DFT results

When the ruthenium cobalt silicide RuCo4Si10 [No. 166] is calculated with LDA (remark: doubtful: it includes the strain energy of another functional's geometry), the E_form is -0.53 eV atom⁻¹.
When the zirconium nitride Zr3N2 [No. 167] (-1% biaxial strain parallel to (10-10)) is calculated with SevenNet-l3i5 (machine-learned potential), the E_strain is 2.667 meV atom⁻¹ and the mean in-plane stress σ∥ (positive = tensile) is -2.924 GPa.
When tetragonal tungsten trioxide [No. 129] (ε_[001] = +1.5%, uniaxial) is calculated with PBEsol, the E_strain is 1.525 meV atom⁻¹ and the axial stress under uniaxial loading (tensile positive) is 2.479 GPa.
When the Fe-Co-Pt compound FeCoPt2 [No. 225] is calculated with PET-OMat-S (machine-learned potential) (remark: not the ground state), the elastic constant C11 is 73.79 GPa, the elastic constant C12 is 227.2 GPa and the elastic constant C44 is 111.6 GPa.
When InGa3As4 [P-43m] (+2.4% biaxial strain in the (001) plane, other dimensions held) is calculated with PBEsol, the ⟨dNN⟩ is 2.522 Å, the shortest As nearest-neighbour distance is 2.506 Å and the maximum first-shell As–neighbour separation r_max is 2.630 Å.
We ran PET-MAD-S 1.6 (machine-learned potential) on CoNiSi4 [C2/m] (+1.5% uniaxial strain along [001]) and found that its volume per atom is 12.7 Å³ per atom.
We ran HSE06@PBE on ordered WS1.5Te0.5 [No. 156] and found that its calculated min. direct gap is 1.394 eV.
We ran r2SCAN+D3(BJ)-ATM on W3GeSi5 [No. 42] (+3% biaxial strain parallel to (001)) (remark: doubtful: the average over energy may be far from the value at the Fermi level itself, and can even change the other way) and found that its electronic DOS in a window of about ±0.2 eV centered on the Fermi energy is 0.080 states/eV per atom.
When MnCoAs4 [P2/m] (+2% biaxial strain in the (001) plane) is calculated with revPBE, the calculated bandgap energy is 0.00 eV.
We ran PET-OMAD-S (machine-learned potential) on SiO2 (silica) [No. 180] (+1% biaxial strain parallel to (0001)) and found that its E_strain is 1.195 meV atom⁻¹ and its mean in-plane stress σ∥ (positive = tensile) is 1.382 GPa.
We ran PBE on the Ag-Zn-Tl compound Ag6ZnTl [No. 123] and found that its volumetric mass density is 10.28 g/cm^3, its ⟨dNN⟩ is 2.894 Å, its lattice parameter a is 4.204 Å, its cell length c is 8.381 Å and its mean Tl-site bond distance (CN = 12) is 3.038 Å.
We ran r²SCAN on GaAlP2 [Cm] (remark: doubtful: it includes the strain energy of another functional's geometry) and found that its E_form is -0.62 eV atom⁻¹.